First-principles data

CaNiZn in Imma, on the lattice of CaNiAu by r2SCAN meta-GGA → mean nearest-neighbor separation 2.745 Å, average distance from the Zn site to its 12 nearest neighbors 2.906 Å
Mg5S3Se2 in Cm, +2.4% biaxial strain in the (001) plane, other dimensions held by r2SCAN meta-GGA → mean nearest-neighbor separation 2.512 Å, shortest Mg–neighbor distance in the first coordination shell 2.487 Å, longest Mg–neighbour distance in the first coordination sphere 2.622 Å
CuTl3P2Te2 in #115, on the lattice of CuIn3P2Te2 by r2SCAN meta-GGA → mean nearest-neighbor separation 2.561 Å, average distance from the Tl site to its 4 nearest neighbors 2.671 Å
InGaAsBi in #115, on the lattice of InGaAsSb by r2SCAN meta-GGA → mean nearest-neighbor separation 2.595 Å, average distance from the Bi site to its 4 nearest neighbors 2.742 Å
h-boron nitride in #194, +4.5% shear strain between [11-20] and [1-100] by r2SCAN+rVV10 → mean nearest-neighbor separation 1.427 Å, shortest N–neighbor distance in the first coordination shell 1.427 Å, longest N–neighbour distance in the first coordination sphere 1.461 Å
CdHgSe2 in #8, +1.5% biaxial strain in the (001) plane, other dimensions held by r2SCAN meta-GGA → mean nearest-neighbor separation 2.686 Å, shortest Cd–neighbor distance in the first coordination shell 2.678 Å, longest Cd–neighbour distance in the first coordination sphere 2.691 Å
Ta2Ti2GeSi in #99, +2.25% shear strain between [110] and [001] by r2SCAN meta-GGA → mean nearest-neighbor separation 2.607 Å, shortest Si–neighbor distance in the first coordination shell 2.597 Å, longest Si–neighbour distance in the first coordination sphere 2.660 Å
Hf2SSe2Te in #156, on the lattice of Ge2SSe2Te by r2SCAN+rVV10 → mean nearest-neighbor separation 2.621 Å, first-shell ⟨d⟩ at the Hf site 2.587 Å